{"formula": "MgGeO3", "sg": "C2/m", "case": "(1 0 0) surface, thickness t = 11.6 Å", "xc": "DFT (PBEsol)", "conduction band minimum below the vacuum level [eV]": 5.17}
{"formula": "2H beta-GaSe", "xc": "r2SCAN+D4", "remark": "doubtful: it includes the strain energy of another functional's geometry", "formation energy from the elements [eV/atom]": -0.68, "expt.": "GaSe (phase not stated): formation enthalpy = -38 kcal/mol (298 K)"}
{"formula": "SnSi7", "sg": "P-43m", "case": "neutral tin on the silicon site (next to 4 Si), Sn-rich case, periodic cell with 32 atoms", "xc": "MACE-MPA-0 (machine-learned potential)", "formation energy E_f [eV]": 0.42}
{"formula": "zinc blende SnC", "case": "(1 1 0) surface, d_slab = 3.6 Å, hydrogen termination", "xc": "HSE06@PBE", "ionization potential [eV]": 5.52}
{"formula": "Pt3Au2Ag", "sg": "Amm2", "xc": "DFT (PBEsol)", "bulk elastic modulus [GPa]": 216}
{"formula": "VAu4", "sg": "I4/m", "case": "(110) surface, 13.6 Å film", "xc": "DFT (PBEsol)", "DOS near E_F (about ±0.2 eV) [states/eV per atom]": 0.962, "spin polarization P close to the Fermi level [%]": 52.80, "highest spin moment of any atom [μ_B]": 1.921}
{"formula": "Ge2SeTe", "sg": "P21/m", "case": "sheet, 1 layer", "xc": "rev-vdW-DF2", "ionization potential [eV]": 4.47}
{"formula": "hexagonal La2O3", "sg": "P-3m1", "xc": "DFT (PBEsol)", "calculated electronic band gap [eV]": 3.78, "expt.": "band gap = 6.0 eV"}
{"formula": "HfZrAl6", "sg": "I4mm", "case": "(1 0 0) surface, thickness t = 6.0 Å", "xc": "DFT (PBE)", "workfunction [eV]": 4.47}
{"formula": "rock salt ScN", "sg": "Fm-3m", "case": "(0 0 1) surface, thickness t = 6.7 Å", "xc": "DFT (PBEsol)", "average distance from each atom to its closest neighbor [Å]": 2.178, "height difference between the highest and lowest nuclei in the film [Å]": 4.371, "shortest interatomic distance [Å]": 2.171}
{"formula": "YRu2Si2", "sg": "I4/mmm", "case": "calcium-for-yttrium substitution, 1 of 5 replaced", "xc": "DFT (PBE)", "remark": "doubtful: it includes the strain energy of another functional's geometry", "substitution energy E_sub [eV]": 1.07}
{"formula": "trigonal SbI3", "case": "ultrathin sheet, number of layers: 3", "xc": "PBE+D3(BJ)", "conduction band minimum below the vacuum level [eV]": 3.93}
{"formula": "chalcopyrite CuInSe2", "sg": "I-42d", "case": "(1 1 0) surface, thickness t = 6.1 Å", "xc": "PET-OMat-S (machine-learned potential)", "surface energy γ [J m⁻²]": 0.31}
{"formula": "ZrGeO4", "sg": "I41/a", "case": "(0 0 1) surface, thickness t = 5.3 Å", "xc": "DFT (PBEsol)", "conduction band minimum below the vacuum level [eV]": 3.82}
{"formula": "SnO2", "sg": "I4/m", "case": "(100) surface, 5.4 Å film", "xc": "DFT (PBE)", "ionization potential [eV]": 6.88, "expt.": "SnO2 (P42/mnm): ionisation energy = 8.6 eV"}
{"formula": "CoFe", "sg": "Cmme", "case": "(0 1 0) surface, thickness t = 7.9 Å", "xc": "DFT (r2SCAN)", "remark": "doubtful: it includes the strain energy of another functional's geometry", "surface energy γ [J m⁻²]": 2.46}
{"formula": "WCo3", "sg": "Pm-3m", "case": "neutral B interstitial, 32-atom cell", "xc": "DFT (PBE)", "largest displacement of a host atom [Å]": 0.117}
{"formula": "CdTe", "case": "(10-10) thin film, approximately 12 Å thick, with S on the outermost Te sites", "xc": "DFT (PBEsol)", "average distance from each atom to its closest neighbor [Å]": 2.639, "z_max − z_min of the atomic positions [Å]": 8.622, "substituent–host nearest-neighbor distance in the film [Å]": 2.424}
{"formula": "InPb4Te5", "sg": "I4/mmm", "case": "(1 0 0) surface, thickness t = 9.0 Å", "xc": "PET-MAD-S 1.6 (machine-learned potential)", "surface energy γ [J m⁻²]": 0.25}
{"formula": "PdTiMoS6", "sg": "Cm", "case": "antimony-for-sulfur substitution (site 4 of 6), 1 of 18 replaced", "xc": "PET-OMat-S (machine-learned potential)", "remark": "doubtful: it includes the strain energy of another functional's geometry", "substitution energy E_sub [eV]": 0.86}
{"formula": "Ca3GaAl2Sb", "sg": "Imm2", "case": "(1 0 0) surface, thickness t = 4.3 Å", "xc": "DFT (LDA)", "remark": "doubtful: it includes the strain energy of another functional's geometry", "surface energy γ [J m⁻²]": 0.87}
{"formula": "MgSi", "sg": "P-1", "xc": "DFT (r2SCAN)", "DOS near E_F (about ±0.4 eV) [states/eV per atom]": 0.252}
{"formula": "Ca3PbI8", "sg": "P-3m1", "xc": "PBEsol+D3(BJ)", "atomic volume [Å3/atom]": 36.0}
{"formula": "PtGe", "case": "(010) film, about 7 Å thick, with Co for the outermost Pt", "xc": "DFT (PBEsol)", "workfunction [eV]": 4.60}
{"formula": "beta-cristobalite SiO2", "sg": "I-42d", "case": "(1 1 0) surface, thickness t = 10.7 Å", "xc": "DFT (PBE)", "calculated electronic band gap [eV]": 3.66, "expt.": "bulk SiO2 (phase not stated): band gap = 9.0 eV (300 K)"}
{"formula": "Li2HfVO4", "sg": "P4/mmm", "case": "Ag substituting for Li, 12.5% Ag", "xc": "DFT (PBEsol)", "a [Å]": 4.276, "c [Å]": 4.107, "average distance from the dopant site to its 6 nearest neighbors [Å]": 2.302, "volumetric strain based on volume per atom [%]": 2.689}
{"formula": "ZrVSi2", "sg": "Pmn21", "case": "(1 0 0) surface, thickness t = 5.5 Å", "xc": "DFT (LDA)", "DOS near E_F (about ±0.2 eV) [states/eV per atom]": 0.859}
{"formula": "TiO2", "sg": "Fd-3m", "case": "fluorine-for-oxygen substitution, with 25% fluorine", "xc": "DFT (PBE)", "remark": "doubtful", "total magnetic moment per cell [μ_B]": 1, "highest spin moment of any atom [μ_B]": 0.343}
{"formula": "BaPbSn2O6", "sg": "Fm-3m", "xc": "MACE-MPA-0 (machine-learned potential)", "remark": "doubtful: the cell and its end members may not have kept one structure", "mixing energy relative to BaSnO3 and PbSnO3 in the Pm-3m structure [meV/atom]": -7.395}
{"formula": "CdZn3O4", "sg": "P3m1", "case": "neutral Zn-on-Cd antisite, 32-atom cell, from the pure elements", "xc": "MACE-MPA-0 (machine-learned potential)", "formation energy E_f [eV]": -1.03}
{"formula": "hexagonal Lu2O3", "xc": "MACE-MPA-0 (machine-learned potential)", "formation energy from the elements [eV/atom]": -3.77, "expt.": "Lu2O3 (Ia-3): formation enthalpy = -1878 kJ/mol (298 K)"}
{"formula": "CoAgCu2", "sg": "P4/mmm", "case": "(110) surface, 3.8 Å film", "xc": "DFT (PBE)", "average distance from each atom to its closest neighbor [Å]": 2.449, "height difference between the highest and lowest nuclei in the film [Å]": 2.220, "shortest interatomic distance [Å]": 2.312}